First-principles data

Crystal, Symmetry, Theory, min. optical phonon freq. at Γ (imag. as negative) [1/cm]
Ag₂ZnPbSe₄ (silver zinc lead selenide), "I4̄, #82", DFT-LDA, 28.17